the elementary step BHOC(CF3)(CHC(CF3)(O))* → BH* + hfac* over Rh(100) (hfac: hexafluoroacetylacetonate) was studied in rev-vdW-DF2 (remark: not checked against measurements), where its reaction energy with each species adsorbed separately equals -0.28 eV.